compound; symmetry; system; method; remark; result
Al6P5N; P31m; neutral H at an interstitial site, 36-atom cell; DFT-PBE; doubtful: the moment doesn't fit the electron count, so bands are partly filled on this k-mesh; "calculated largest energy gap near the Fermi level 1.376 eV; calculated occupied-unoccupied gap 0.000 eV"
ThCr2Si2-type BaPd2As2; -; -; DFT-PBEsol; -; average DOS within approximately ±0.4 eV of the Fermi level 0.475 states/eV per atom
(1 0 0) ordered AlP0.8As0.2 surface; I-4; 13.1 Å film; HSE06@PBE; -; calculated direct band gap 1.579 eV
AlInGa6P4As4; P1; -; PET-MAD-S 1.6+D3(BJ) (machine-learned potential); -; K0 72 GPa
hexagonal TiB2; -; -; DFT-PBE; -; average DOS within approximately ±0.4 eV of the Fermi level 0.129 states/eV per atom
(1 1 0) BaMnAu2 surface; P4/mmm; 4.9 Å film; DFT-PBEsol; -; "⟨dNN⟩ 2.807 Å; film thickness (nucleus to nucleus) 3.248 Å; separation of the closest pair of atoms 2.616 Å"
Ga3Al3N5P; P3m1; neutral Al self-interstitial, 36-atom cell, from the pure elements; PET-OMAD-S (machine-learned potential); -; E_form 3.29 eV
GeSiN2O; Cc; -; SevenNet-l3i5 (machine-learned potential); -; ΔHf -1.11 eV atom⁻¹
(1 0 0) YNi2B2C surface; I4/mmm; 3.5 Å film; DFT (r2SCAN); -; E_surf 2.30 J/m^2
C49 ZrSi2; -; neutral vacancy on the Si sublattice (next to 2 Si and 6 Zr), 30-atom cell; DFT (LDA); -; average DOS within approximately ±0.4 eV of the Fermi level 0.263 states/eV per atom
ordered W0.5Mo0.5SSe; Cm; freestanding sheet, 1 layer; r²SCAN+D3(BJ); doubtful; electron affinity (EA) 3.66 eV
(1 0 0) FeCo2Ni surface; I-4m2; 7.0 Å film; WC; doubtful: it includes the strain energy of another functional's geometry; E_surf 3.17 J/m^2
Bi4Sb2Se3Te6; Cm; freestanding sheet, 1 layer; PBE+D3(BJ); doubtful; electron affinity (EA) 4.40 eV
HfTaNbC3; I4mm; neutral Hf antisite on the Nb site, 30-atom cell; DFT-PBE; -; average DOS within approximately ±0.4 eV of the Fermi level 0.299 states/eV per atom
Ge5C; I-4m2; neutral H at an interstitial site, 30-atom cell; DFT-PBEsol; -; average DOS within approximately ±0.4 eV of the Fermi level 0.176 states/eV per atom
(1 0 0) HfSnO4 surface; Cmmm; 6.7 Å film; DFT (r2SCAN); -; calculated band gap 2.32 eV
(0 0 1) Fe2Si surface; I4/mmm; 8.8 Å film; DFT (LDA); doubtful: it includes the strain energy of another functional's geometry; E_surf 3.72 J/m^2
rhombohedral BiFeO3; R3c; P substituting for O, 1 in 18; r²SCAN+rVV10; -; "cell spin magnetic moment 1 Bohr magnetons; maximum spin magnetic moment on a single atom 3.748 Bohr magnetons"
TaNb2C3; P-3m1; W dopant on a Nb site, 1 in 8; DFT (r2SCAN); -; "unit cell dimension a 3.158 Å; c lattice constant 7.737 Å; average nearest-neighbor distance at the 6-coordinate dopant site 2.217 Å; ΔV/V (per-atom volumes) -0.706 %"
ordered SnTe0.5Se1.5; C2/m; -; PBE+D3(BJ); -; average DOS within approximately ±0.4 eV of the Fermi level 0.260 states/eV per atom
TaW2MoS8; P-6m2; Te dopant on a S site (site 4 of 4), 1 in 24; TPSS; -; average DOS within approximately ±0.4 eV of the Fermi level 0.186 states/eV per atom
α-CdSO4; Pmn21; (100) surface, 6.5 Å film; HSE06@PBE; -; calculated band gap 4.87 eV
(11-20) Ca2F3Cl surface; R3m; 3.9 Å film; DFT-PBE; -; E_surf 0.39 J/m^2
Li2PtF6; P42/mnm; (001) surface, 13.7 Å film; rSCAN; -; calculated band gap 2.84 eV
ordered Cs0.5Na1.5O; C2/m; -; DFT-PBEsol; -; calculated band gap 1.39 eV
ordered In0.5Al0.5S; -; freestanding sheet; DFT-PBEsol; doubtful; IP 6.71 eV
SnPt2S2Te4; -; sheet; DFT (LDA); -; IP 5.50 eV
(1 1 0) LaPt2Si2 surface; P4/nmm; 8.5 Å film; PET-MAD-S 1.6 (machine-learned potential); -; E_surf 1.27 J/m^2
GeSb2STe3; -; freestanding sheet; revTPSS; -; calculated band gap 0.24 eV
MnFeB8; P2/m; -; DFT-PBE; -; average volume per atom 7.2 A^3/atom
(0 0 1) MnSe surface; Fm-3m; 12.8 Å film; DFT (r2SCAN); -; "average DOS within approximately ±0.2 eV of the Fermi level 0.390 states/eV per atom; spin polarization P close to the Fermi level 14.45 %; maximum spin magnetic moment on a single atom 4.335 Bohr magnetons"
InGa2SbAs2; P3m1; neutral Ga interstitial, 24-atom cell, from the pure elements; DFT (LDA); -; E_form 1.65 eV